| crystal | symmetry | functional | density [g/cm³] | energy above competing phases [meV/atom] | cohesive energy [eV/atom] |
|---|---|---|---|---|---|
| SrZrTeO6 | P312 | DFT (r2SCAN) | 4.99 | 25 | 5.51 |